| crystal | system | method | distance between Pb and its nearest neighbor As in the +1 charge state [Å] | off-center distance of the Pb dopant, charge state +1 [Å] | distance between Pb and its nearest neighbor As in the 0 charge state [Å] | off-center distance of the Pb dopant, charge state 0 [Å] | distance between Pb and its nearest neighbor As in the -1 charge state [Å] | off-center distance of the Pb dopant, charge state -1 [Å] |
|---|---|---|---|---|---|---|---|---|
| AlAs (aluminium arsenide) | substitutional lead on the aluminum site | DD-RSH-CAM | 2.65 | 0.09 | 2.70 | 0.02 | 2.74 | 0.87 |